Computed values

formula  space group  functional  remark  result
RbCdCl3  P63/mmc  rev-vdW-DF2  doubtful  directionally averaged hole effective mass (harmonic mean) 1.219 m_e
ZrAgCu  I4mm  AM05  -  average DOS within approximately ±0.2 eV of the Fermi level 0.529 states/eV per atom; mean magnitude of the group velocity on the Fermi surface 2.785 10⁵ m/s